First-principles data

| formula | system | functional | remark | result |
|---|---|---|---|---|
| the aqueous cleavage of the Ti-N bond of Ti(OOH)(OH)2-NHTi(OH)3 (a cluster model of titanium nitride in peroxide) by OH⁻ | 3 further explicit waters, etchant at 1 mol/L, hydrolysis | LC-ωPBE-D3(BJ)/SMD//B3LYP-D4 | this method missed its lab check; the metal has fewer neighbors than in many solids, so may react far more easily than its film; the metal may hold too few waters; ωB97M-V's barriers on metals are below measured ones; forms with a further bridge, which can be much lower, were left out | Gibbs free energy barrier at 25 °C (largest rise from the reactants or any preceding minimum) 25.6 kJ/mol; per-bond log10 TST rate (rate in s⁻¹) for 1 M etchant at T = 25 °C 8.3 |
| cleavage of the Si–O bond in Si(OSiH<sub>3</sub>)(CH<sub>3</sub>)<sub>2</sub>-OSiH<sub>3</sub>, a molecular model of low-k organosilicate glass, by the H<sub>2</sub>F<sub>3</sub>⁻ ion in water | 3 further explicit waters, etchant at 1 mol/L, associative path | ωB97M-V/C-PCM//B3LYP-D4 | this method missed its lab check; a lower path may exist | Gibbs free energy barrier at 25 °C (largest rise from the reactants or any preceding minimum) 84.6 kJ/mol; per-bond log10 TST rate (rate in s⁻¹) for 1 M etchant at T = 25 °C -2.0 |
| aqueous HF + H<sub>3</sub>O⁺ attack breaking the Si-O bond of Si(CH<sub>2</sub>CH<sub>2</sub>CF<sub>3</sub>)(OH)<sub>2</sub>-OSiH<sub>3</sub> (cluster model of a low-k dielectric film or a silane monolayer) | 3 further explicit waters, etchant at 1 mol/L, its parts already together, associative path | r2SCAN-D4/SMD//B3LYP-D4 | this method missed its lab check | Gibbs free energy barrier at 25 °C (largest rise from the reactants or any preceding minimum) 67.7 kJ/mol; log10 of the per-bond transition state theory rate in s⁻¹ at 25 °C with 1 M preformed etchant complex 0.9 |
| the aqueous cleavage of the Si-C bond of SiF3-CH2CH2SiH3 (a cluster model of SiC or SiCO) by HF | 3 further explicit waters, etchant at 1 mol/L, associative path | r2SCAN-D4/SMD//B3LYP-D4 | this method missed its lab check | Gibbs free energy barrier at 25 °C (largest rise from the reactants or any preceding minimum) 118.7 kJ/mol; per-bond log10 TST rate (rate in s⁻¹) for 1 M etchant at T = 25 °C -8.0 |
| Si-H bond oxidation by peracetic acid (CH3CO3H) together with HF in water, with the Si(SiH<sub>3</sub>)F<sub>2</sub>-H cluster representing silicon | 3 further explicit waters, etchant at 1 mol/L, its parts already together, multistep oxidation | ωB97M-V/C-PCM//B3LYP-D4 | this method missed its lab check | Gibbs free energy barrier at 25 °C (largest rise from the reactants or any preceding minimum) 88.1 kJ/mol; log10 of the per-bond transition state theory rate in s⁻¹ at 25 °C with 1 M preformed etchant complex -2.6 |
| the aqueous cleavage of the Si-C bond of Si(OSiH3)(OH)2-CH3 (a cluster model of a low-k organosilicate) by two HF | 3 further explicit waters, etchant at 1 mol/L, its parts already together, associative path | ωB97M-V/SMD//B3LYP-D4 | this method missed its lab check | Gibbs free energy barrier at 25 °C (largest rise from the reactants or any preceding minimum) 170.9 kJ/mol; log10 of the per-bond transition state theory rate in s⁻¹ at 25 °C with 1 M preformed etchant complex -17.2 |
| aqueous oxidation of the Si-Si bond of SiH-Si under the dimer of a nine-atom cage cut from Si(100) and capped with H (a cluster model of silicon) by peracetic acid | 3 further explicit waters, etchant at 1 mol/L, an alternative to the lowest path found, one-step oxidation | r2SCAN-D4/SMD//B3LYP-D4 | this method missed its lab check | Gibbs free energy barrier at 25 °C (largest rise from the reactants or any preceding minimum) 71.7 kJ/mol |
| the aqueous cleavage of the Si-N bond of SiF3-N(SiH3)2 (a cluster model of silicon nitride) by HF2⁻ | 2 further explicit waters, etchant at 1 mol/L, an alternative to the lowest path found, associative path | PBE0-D3(BJ)/SMD//B3LYP-D4 | this method missed its lab check; ωB97M-V's Si-N barriers are far below those from measured etch rates | Gibbs free energy barrier at 25 °C (largest rise from the reactants or any preceding minimum) 37.2 kJ/mol |
| H<sub>3</sub>PO<sub>4</sub>-assisted Si(OH)<sub>3</sub>-NHSi(NH<sub>2</sub>)<sub>3</sub> + H2O reaction (aqueous Si–N cleavage, silicon nitride cluster model) | 3 further explicit waters, etchant at 1 mol/L, associative path | ωB97M-V/SMD//B3LYP-D4 | this method missed its lab check; ωB97M-V's Si-N barriers are far below those from measured etch rates | Gibbs free energy barrier at 25 °C (largest rise from the reactants or any preceding minimum) 65.7 kJ/mol; per-bond log10 TST rate (rate in s⁻¹) for 1 M etchant at T = 25 °C 1.3; dilute-limit log k at 25 °C (k = second-order Eyring rate constant per bond in M⁻¹ s⁻¹) 5.5 |
| HF-induced splitting of Ga(NH<sub>2</sub>)<sub>2</sub>(NH<sub>3</sub>)-NHGa(NH<sub>2</sub>)<sub>2</sub>(NH<sub>3</sub>) (GaN model cluster) at its Ga–N bond under aqueous conditions | 3 further explicit waters, etchant at 1 mol/L, an alternative to the lowest path found, a path on which the metal first binds the new group | ωB97M-V/C-PCM//B3LYP-D4 | this method missed its lab check; the metal has fewer neighbors than in many solids, so may react far more easily than its film; the metal may hold too few waters; ωB97M-V's barriers on metals are below measured ones; forms with a further bridge, which can be much lower, were left out | Gibbs free energy barrier at 25 °C (largest rise from the reactants or any preceding minimum) 70.0 kJ/mol |
| aqueous-phase rupture of the Si–O linkage by H2O in titanium silicate modeled as the cluster Si(OH)<sub>3</sub>-OTi(OH)<sub>3</sub> | 3 further explicit waters, in pure water, associative path | PBE0-D3(BJ)/SMD//B3LYP-D4 | this method missed its lab check; the metal has fewer neighbors than in many solids, so may react far more easily than its film; the metal may hold too few waters; forms with a further bridge, which can be much lower, were left out | Gibbs free energy barrier at 25 °C (largest rise from the reactants or any preceding minimum) 69.3 kJ/mol; log10 of the pseudo-first-order Eyring rate constant per bond in s⁻¹ at 25 °C in pure water 0.7 |
| the aqueous cleavage of the Si-O bond of SiF3-OSiH3 (a cluster model of SiO2) by acid hydrolysis with H3O⁺ | 4 further explicit waters, etchant at 1 mol/L, associative path | DLPNO-CCSD(T)/CBS//B3LYP-D4 plus ωB97M-V/SMD solvation | this method missed its lab check; probably too high, as the hydronium must stay beside the bond | Gibbs free energy barrier at 25 °C (largest rise from the reactants or any preceding minimum) 66.9 kJ/mol; per-bond log10 TST rate (rate in s⁻¹) for 1 M etchant at T = 25 °C 1.1 |